DFT results

crystal; system; theory; remark; result
(NH₂ + H)/Si(100)-(2×1) with one pair on every dimer and all pairs oriented alike along the row; band of the Si-N stretch of NH bonded to Hf and Si (one mode per cell) at the reacting site after the step N-H* + HfCl4 → N-HfCl3* + HCl, simulation cell of 1.2 nm²; rev-vdW-DF2; the product may have lower forms; wave number (harmonic) 805 cm⁻¹
zinc blende Si₀.₅Ge₀.₅; pair made of a vacancy on the Si sublattice and P substituting for Ge, an ordered alloy, charge -2, spin 1/2, about Cs symmetry, nucleus: Si with 4 Ge at 2.40 to 2.44 Å, 4.44 Å from the atom with the most spin, mean of 2 alike; hybrid DFT (HSE06); "rough, as it's sensitive to the k-mesh; the isotropic part lacks core polarization"; "isotropic hyperfine interaction with the ²⁹Si nucleus -10.7 MHz; axial spin-dipolar term b of the ²⁹Si A-tensor (A∥ = a_iso + 2b) -1.69 MHz"